Simulation summary

When Pt2AuTe6 (space group P-31m) is calculated with LDA (VWN), the DOS within ~0.2 eV of E_F is 0.494 states/eV per atom.